According to HSE06 on r2SCAN geometries, an O atom (bonded to 1 Ga and 2 Zn; to 1 Ga and 3 Zn without the defect; 3.77 Å from the defect) at interstitial H (charge -1; as a hydroxyl; nearest metals Zn at 2.4 Å, Zn at 2.4 Å, Zn at 2.4 Å, Zn at 2.7 Å and Ga at 2.9 Å) in amorphous Ga-Zn oxide (Ga:Zn = 1:2) (remark: such values missed their lab check; a learned potential made the glass; it may ionize in a larger cell; metals trap two of the electrons, and in HSE06 such forms are almost never as stable as charge +1; includes a lasting rearrangement of the glass) has a quadrupole coupling C_Q of ¹⁷O of 3.55 MHz.
According to ωB97M-V/SMD//B3LYP-D4, the HF-assisted hydrolysis of the B–F bond of [BF3-F]⁻ in aqueous solution (with 3 extra water molecules treated explicitly, 1 mol L⁻¹ etchant, direct pathway involving no adduct) (remark: this method missed its lab check) has an electronic energy of the reactant complex relative to the separated reactants of -27.9 kJ/mol, an electronic energy of the transition state relative to the separated reactants (B-O forms, B-F breaks and 3 H transfers) of 96.7 kJ/mol and an electronic energy of the product complex relative to the separated reactants of -4.7 kJ/mol.
At the r2SCAN on r2SCAN+rVV10 geometries level, a surface O atom (bonded to H and Si, and to Ru of the adsorbate; level with the adsorbate-free surface's top heavy atom) beside the adsorbed product of the step O-Ru(EtCp)* + O3 → O-Ru(EtCpO3)* (earlier: Ru(EtCp)(dmpd) binds at O-H and loses dmpd as Hdmpd; dmpd = 2,4-dimethylpentadienyl) on (101) surface of α-cristobalite SiO2 with a single-silanol density of 4.9 nm⁻² (adsorption density 0.61 nm⁻²) (remark: the product may have lower forms) shows a Bader charge of O (ground state) of -1.43 e and a Bader charge of O (with the core hole, counting its charge) of -0.93 e.
According to DFT (r2SCAN), Ag at the coherent interface of Ir(111) with Ru(0001) (substituting for Ir 1.1 Å from the interface plane, one solute atom per 0.77 nm², matched at 1:1 surface cells, rotated by 0°, Ru strained by 0.5% and 0.5%) (remark: not checked against measurements; an idealized interface, with no sites tried inside the Ru) has a segregation energy from a substitutional site in bulk Ir (negative if bound) of 0.18 eV.
At the harmonic transition-state theory on RPBE//rev-vdW-DF2 level, the splitting of surface-bound HI into hydrogen and iodine adatoms on the (0001) face of ruthenium already carrying 2.0 CH2CHCHCH2 per square nanometer (slab cell with a surface area of 1.02 nm²) shows a log10 of the forward rate constant in s⁻¹ (200 °C) of 9.9, a log10 of the forward rate constant in s⁻¹ (300 °C) of 10.4, a log10 of the forward rate constant in s⁻¹ (400 °C) of 10.8 and a log10 of the backward rate constant in s⁻¹ (300 °C, per site at unit coverages) of -9.4.
At the hybrid DFT (HSE06) level, a gold-on-magnesium substitution (AuMg) in magnesium oxide (MgO) (charge +2, spin 1/2, about D4h symmetry, nucleus: O with 5 Mg at 2.08 to 2.13 Å and 1 Au at 2.21 Å, 2.21 Å from the atom with the most spin, mean of 2 alike) shows a principal ¹⁷O hyperfine value (smallest in size) of -36.3 MHz, a principal ¹⁷O hyperfine value (middle in size) of -36.3 MHz, a principal ¹⁷O hyperfine value (largest in size) of -157 MHz and a core-polarization part of the isotropic ¹⁷O hyperfine coupling of 33.6 MHz.
At the ωB97M-V//ωB97X-D3(BJ) level, the reactant complex of the gas-phase abstraction Ir(EtCp)(CO)2 + O → Ir(cyclo[C(CHCH3)CHCHCHCH])(CO)2 + OH (on the triplet surface) (remark: not checked against measurements) shows an enthalpy at 298 K relative to the separated reactants of -54.5 kJ/mol.
According to PBEsol on HSE06 geometries, Ga on Al's site next to Ge on Al's site in alpha-Al2O3 (R-3c) (charge 0, spin 1/2, about C3 symmetry, nucleus: Ge with 6 O at 1.97 to 2.12 Å, part of the defect and with the most spin) (remark: this charge is never the stable one; the isotropic part lacks core polarization) has an isotropic ⁷³Ge hyperfine coupling a of -1475 MHz and an axial ⁷³Ge hyperfine coupling b (A∥ = a + 2b) of -0.29 MHz.
According to r2SCAN ΔSCF on r2SCAN+rVV10 geometries, a Br atom (in Br3Ti; bonded to Ti; accepting an H bond from O) of the adsorbed product of the step O-H* + TiBr4 → O-TiBr3* + HBr on OH-terminated anatase TiO2(001) (4.7 terminal OH nm⁻²) (adsorption density 0.78 nm⁻²) (remark: its lab check passed, but had no case like this; the real surface's full reconstruction is left out; the product may have lower forms) has a core-level Br 3d5/2 binding energy (from the vacuum level of the adsorbate-free surface, calibrated to one measured line) of 74.59 eV.
According to harmonic transition-state theory on rev-vdW-DF2, the surface reaction H2O* → OH* + H* on the (111) face of iridium at an initial methylcyclopentadienyl (MeCp) coverage of 1.9 nm⁻² (slab cell with a surface area of 1.61 nm²) (remark: this method missed its lab check on clean surfaces' barriers; any barrier to entering the layer is left out) has a log10 of the reaction probability per collision from the gas (300 °C, if the layer doesn't block it) of -4.5.
According to DFT-PBEsol, beryllium at a substitutional site (BeCo) in fcc cobalt has a local moment on the solute of -0.1 μB and a change in the total moment from the defect of -2.4 μB.
At the rev-vdW-DF2 level, a 6-atom Sn cluster on monolayer MoTe2 (lowest form found, unreacted with the surface) (remark: the same calculation in r2SCAN+rVV10 missed its lab check; the program warned about an electronic state) shows a binding energy per atom against free atoms (positive if bound) of 2.77 eV.